DFT results

Q: What does HSE06 on r2SCAN geometries give for a Ga atom (bonded to 4 O; 3.26 Å from the defect) at an O vacancy holding two H (charge +2; as one H on metal and a hydroxyl; the missing O was bonded to 3 In and 1 Zn; nearest metals In at 1.8 Å, Zn at 2.0 Å, In at 2.4 Å, In at 2.6 Å and Ga at 3.5 Å) in amorphous form of InGaZnO4 (remark: such values missed their lab check; a learned potential made the glass; includes a lasting rearrangement of the glass)?
A: The ⁷¹Ga quadrupole coupling constant (C_Q) is 12.8 MHz.